Ta segregant at the Σ3 (112)[11̄0] STGB in bcc W (substituted for the most compressed W atom, one solute atom per 0.74 nm² of grain boundary) was studied in r2SCAN (remark: this method missed its lab check), where its solute binding energy relative to a substitutional site in bulk W, negative if bound equals 0.10 eV.